Simulation summary

Task: estimate the r2SCAN+rVV10 result for orthorhombic InI (010) with a C15 ZrW₂ (100) overlayer (remark: this method failed a lab check: work of separation).
Answer: work of separation 2.19 J m⁻²

Q: What does r2SCAN+rVV10 give for rhombohedral BaSiF₆ (112̄0) with a monoclinic Y₂SiO₅ (101̄) overlayer?
A: The work of separation is 0.78 J m⁻², the minimum atom–atom distance between film and substrate is 2.34 Å and the interfacial dipole energy is 0.19 eV.

Q: What does r2SCAN+rVV10 give for monoclinic LuNbO₄ (110) with a tetragonal V₃B₂ (100) overlayer (remark: this method failed a lab check: work of separation)?
A: The work of separation is 1.93 J m⁻².

Q: What does r2SCAN+rVV10 give for bcc K (110) with a β′-TaRu (101) overlayer?
A: The work of separation is 1.15 J m⁻², the minimum atom–atom distance between film and substrate is 3.23 Å and the work function of TaRu minus that of K is 2.21 eV.

Task: estimate the r2SCAN+rVV10 result for C-type Pr₂O₃ (110) with a cubic TaIr₃ (110) overlayer (remark: this method failed a lab check: work of separation).
Answer: work of separation 2.78 J m⁻²

Q: What does r2SCAN+rVV10 give for Al₃Sc (111) bonded to TiO2-terminated SrTiO₃ (001) (remark: this method failed its lab check)?
A: The work of separation is 1.43 J m⁻², the adhesion work (no more than twice the surface energy of the metal) is 1.43 J m⁻² and the contact angle (CA) is 93 deg.

Q: What does r2SCAN+rVV10 give for tetragonal TaAs (103) with an orthorhombic HfTe₅ (010) overlayer?
A: The work of separation is 0.42 J m⁻², the minimum atom–atom distance between film and substrate is 2.75 Å and the work function of HfTe₅ minus that of TaAs is -0.46 eV.

Task: estimate the r2SCAN+rVV10 result for Ga (010) bonded to YTaO₄ (010) (remark: this method failed a lab check: a work of adhesion's change between two substrates).
Answer: work of separation 0.59 J m⁻², adhesion work (no more than twice the surface energy of the metal) 0.59 J m⁻² and contact angle (CA) 124 deg

Task: estimate the r2SCAN+rVV10 result for CuPd (110) bonded to β-gallia-type Ga₂O₃ (010) (remark: this method failed a lab check: a work of adhesion's change between two substrates).
Answer: work of separation 1.93 J m⁻², adhesion work (no more than twice the surface energy of the metal) 1.93 J m⁻² and contact angle (CA) 91 deg

Task: estimate the r2SCAN+rVV10 result for cubic La₂Hf₂O₇ (110) with a monoclinic Sr₂B₂O₅ (001) overlayer.
Answer: work of separation 1.15 J m⁻², minimum atom–atom distance between film and substrate 2.10 Å and interfacial dipole energy -0.41 eV

Task: estimate the r2SCAN+rVV10 result for cubic PbTiO₃ (100) with a trigonal AgScSe₂ (101̄0) overlayer.
Answer: work of separation 0.86 J m⁻², minimum atom–atom distance between film and substrate 2.15 Å and interfacial dipole energy 1.63 eV

Task: estimate the r2SCAN+rVV10 result for orthorhombic BaNb₂O₆ (010) with a rhombohedral MgTiO₃ (101̄4) overlayer.
Answer: work of separation 1.23 J m⁻², minimum atom–atom distance between film and substrate 1.97 Å and interfacial dipole energy -0.05 eV

Q: What does r2SCAN+rVV10 give for hexagonal WS₂ (0001) with an orthorhombic SiS₂ (100) overlayer?
A: The work of separation is 0.15 J m⁻², the minimum atom–atom distance between film and substrate is 3.43 Å and the interfacial dipole energy is -0.08 eV.

Task: estimate the r2SCAN+rVV10 result for hexagonal InN (112̄0) with a cubic CsPbBr₃ (100) overlayer.
Answer: work of separation 1.00 J m⁻², minimum atom–atom distance between film and substrate 2.33 Å and interfacial dipole energy -0.15 eV

Q: What does r2SCAN+rVV10 give for scheelite-type CaZnF₄ (001) with a tetragonal Cu₂HgGeS₄ (001) overlayer?
A: The work of separation is 0.57 J m⁻², the minimum atom–atom distance between film and substrate is 2.31 Å and the interfacial dipole energy is 0.13 eV.

Task: estimate the r2SCAN+rVV10 result for rhombohedral ZnPdF₆ (011̄2) with a rhombohedral Al₂O₃ (011̄2) overlayer.
Answer: work of separation 1.26 J m⁻², minimum atom–atom distance between film and substrate 1.78 Å and interfacial dipole energy -1.86 eV

Task: estimate the r2SCAN+rVV10 result for tetragonal La₂O₂Te (102) with a tetragonal MgSiAs₂ (110) overlayer.
Answer: work of separation 0.88 J m⁻², minimum atom–atom distance between film and substrate 1.68 Å and interfacial dipole energy 1.75 eV

Q: What does r2SCAN+rVV10 give for CuPd(110) on ScN(001) (rock salt structure) (remark: this method failed its lab check)?
A: The work of separation is 1.81 J m⁻², the adhesion work (no more than twice the surface energy of the metal) is 1.81 J m⁻² and the contact angle (CA) is 94 deg.

Task: estimate the r2SCAN+rVV10 result for P213 OsSi(100) on Fddd RuAl2(111).
Answer: work of separation 3.43 J m⁻², minimum atom–atom distance between film and substrate 2.39 Å and interfacial dipole energy 0.48 eV

Q: What does r2SCAN+rVV10 give for cubic AuZn (100) with a cubic HfN (100) overlayer?
A: The work of separation is 2.43 J m⁻², the minimum atom–atom distance between film and substrate is 2.85 Å and the work function of HfN minus that of AuZn is -2.74 eV.

Q: What does r2SCAN+rVV10 give for R-3m Bi3Se4(0001) on P63/mmc WSe2(0001) (remark: this method failed a lab check: work of separation)?
A: The work of separation is 0.26 J m⁻².

Task: estimate the r2SCAN+rVV10 result for Ta (110) bonded to Pt₂Si (101) (remark: this method failed its lab check).
Answer: work of separation 4.08 J m⁻², adhesion work (no more than twice the surface energy of the metal) 4.08 J m⁻² and contact angle (CA) 65 deg

Task: estimate the r2SCAN+rVV10 result for tetragonal Cu₂WS₄ (001) with a cubic TlBr (100) overlayer.
Answer: work of separation 0.25 J m⁻², minimum atom–atom distance between film and substrate 3.62 Å and interfacial dipole energy -0.10 eV

Q: What does r2SCAN+rVV10 give for orthorhombic Sb₂S₃ (100) with an orthorhombic SrBi₂Ta₂O₉ (100) overlayer?
A: The work of separation is 0.42 J m⁻², the minimum atom–atom distance between film and substrate is 2.14 Å and the interfacial dipole energy is -0.12 eV.

Task: estimate the r2SCAN+rVV10 result for hexagonal InGaO₃ (0001) with an α-SnWO₄ (010) overlayer.
Answer: work of separation 0.99 J m⁻² and minimum atom–atom distance between film and substrate 1.84 Å

Task: estimate the r2SCAN+rVV10 result for I41md NbP(101) on F-43m InP(110) (remark: this method failed a lab check: work of separation).
Answer: work of separation 1.70 J m⁻²

Q: What does r2SCAN+rVV10 give for Ba (110) bonded to CaF₂ (110) (remark: this method failed a lab check: a work of adhesion's change between two substrates)?
A: The work of separation is 0.45 J m⁻², the adhesion work (no more than twice the surface energy of the metal) is 0.45 J m⁻² and the contact angle (CA) is 82 deg.

Q: What does r2SCAN+rVV10 give for Fm-3m CdO(100) on Amm2 KNbO3(010)?
A: The work of separation is 0.93 J m⁻², the minimum atom–atom distance between film and substrate is 1.95 Å and the interfacial dipole energy is -1.24 eV.

Task: estimate the r2SCAN+rVV10 result for rhombohedral NaHoS₂ (0001) with a trigonal SrSb₂O₆ (101̄1) overlayer.
Answer: work of separation 0.57 J m⁻², minimum atom–atom distance between film and substrate 2.20 Å and interfacial dipole energy 2.31 eV

Q: What does r2SCAN+rVV10 give for orthorhombic YF₃ (010) with a tetragonal TiSb₂ (101) overlayer (remark: this method failed a lab check: work of separation)?
A: The work of separation is 0.63 J m⁻².

Q: What does r2SCAN+rVV10 give for L10 NbIr (101) with a cubic YPd₃ (111) overlayer?
A: The work of separation is 3.94 J m⁻², the minimum atom–atom distance between film and substrate is 2.74 Å and the work function of YPd₃ minus that of NbIr is -0.26 eV.

Q: What does r2SCAN+rVV10 give for P6/mmm BaAg5(10-10) on Fd-3m TiW(100) [bcc (100)]?
A: The work of separation is 2.63 J m⁻², the minimum atom–atom distance between film and substrate is 2.63 Å and the work function of BaAg₅ minus that of TiW is 0.31 eV.